Q: What does RPBE give for Mg diffusion along the Ir(111)/O-terminated α-quartz SiO2(0001) coincidence interface (matched at 13:4 surface cells, rotated by 13.9°, SiO2 strained by -0.4% and -0.4%) (remark: the same calculation in r2SCAN missed its lab check; an idealized interface)?
A: The relative energy of substitutional Mg, referenced to the most stable Mg state there is 0.11 eV and the E(Mg_Ir + V_Ir pair) − E(most stable Mg state there) is 0.00 eV.